Calculated properties

compound	symmetry	case	functional	N↑ − N↓ in the atom's Voronoi cell [electrons]
3C-SiC	F-43m	interstitial C, 3C polytype, charge +1, spin 1/2, about D2 symmetry, nucleus: Si with 4 C at 1.86 to 1.89 Å, 4.4 Å from the atom with the most spin, mean of 4 alike	PBEsol on HSE06 geometries	0.012
diamond cubic Si	Fd-3m	In-Fe pair (In<sub>Si</sub>–Fe<sub>i</sub>), charge 0, spin 3/2, about C2v symmetry, nucleus: Si with 4 Si at 2.34 to 2.36 Å, 4.57 Å from the atom with the most spin, mean of 4 alike	DD-PBE0 on HSE06 geometries	0.012
baddeleyite-type HfO<sub>2</sub>	-	C-Si pair (C<sub>O</sub>–Si<sub>Hf</sub>), charge +3, spin 1/2, on the O site with 3 Hf at a mean 2.08 Å, about C1 symmetry, nucleus: Hf with 7 O at 2.02 to 2.32 Å, 3.35 Å from the atom with the most spin	PBEsol on HSE06 geometries	0.011